Computed values

a-InGaZnO4 obtained at a quenching rate of 3 K ps⁻¹, Zn atom (bonded to 5 O; 3.40 Å from the defect) at an O vacancy holding one H (charge -1; as H on metal; the missing O was bonded to 1 In, 1 Ga and 1 Zn; nearest metals In at 1.7 Å, Ga at 1.8 Å, Zn at 2.1 Å, Zn at 2.8 Å and Ga at 3.1 Å)
functional: r2SCAN
remark: not checked against measurements; a learned potential made the glass; metals trap two of the electrons, and in HSE06 such forms are almost never as stable as charge +1; without the cell's charged background, about 0.2 eV higher per unit of positive charge; with the core hole its sign may differ
initial-state Zn 1s core-level binding energy shift relative to the Zn average in the defect-free film: -0.09 eV
Zn 1s BE shift (initial state only, same atom, defective minus pristine): 0.01 eV